DFT results

crystal & system & functional & remark & result \\
\hline
surface monovacancy on the (10$\bar{1}$1) facet of hcp ruthenium & in a larger cell of 144 sites, ideal cut, lowest-energy termination & RPBE & not checked against measurements & formation energy, with the bulk as the reference state 1.07 eV \\
BOC(CH$_3$)(CHC(CH$_3$)(O))* on Mo(110) & - & RPBE//rev-vdW-DF2 & the same calculation in rev-vdW-DF2 missed its lab check; some starts fell apart, so it may be short-lived & formation energy relative to BH$_3$(g), H$_2$O(g), CH$_4$(g) and H$_2$(g) 4.25 eV \\